HSE06@PBE run on PbGeZn2O4 (space group P4mm), 1 + 1 superlattice finished: calculated Eg = 2.68 eV
DFT-PBEsol run on TaNbN2 (space group P-6m2) finished: a = 2.930 Å, c = 5.731 Å, D_calc = 11.76 g/cm^3, mean nearest-neighbor separation = 2.215 Å, mean bond length at the N site for 6-fold coordination = 2.217 Å